RbTl3(SeO4)2 (P-3m1) by r²SCAN → average Bader volume of Rb 24.6 Å^3, average Bader volume of Tl 30.7 Å^3, average Bader volume of Se 8.3 Å^3, average Bader volume of O 16.9 Å^3
Ta2Nb3Mo2 (No. 12) by r²SCAN → average Bader volume of Ta 17.5 Å^3, average Bader volume of Nb 16.4 Å^3, average Bader volume of Mo 18.4 Å^3